According to LAK, BaPtAs2 in Cmcm (r2SCAN structure, axes c < a < b) has a ballistic conductance per area (across the (111) plane) of 0.390 ×10¹⁵ S/m².

According to RPBE, B19 MoIr in Pmma (remark: not checked against measurements) has a ballistic conductance per area (across the (001) plane) of 0.878 ×10¹⁵ S/m², a ballistic conductance per area (across the (100) plane) of 1.09 ×10¹⁵ S/m², a ballistic conductance per area (across the (010) plane) of 1.11 ×10¹⁵ S/m², a ballistic conductance per area (across the (110) plane) of 1.15 ×10¹⁵ S/m², a ballistic conductance per area (across the (101) plane) of 1.04 ×10¹⁵ S/m² and a ballistic conductance per area (across the (011) plane) of 1.08 ×10¹⁵ S/m².